Simulation summary

crystal, space group, method, E_f [eV per atom]
GdMnSbO6, "P312, #149", r2SCAN+U, -2.41